{"compound": "vacancy-ordered double perovskite cesium hexabromotellurate", "system": "S dopant on a Br site, 1 in 24", "method": "PBEsol+D3", "energy of substitution [eV]": 2.38}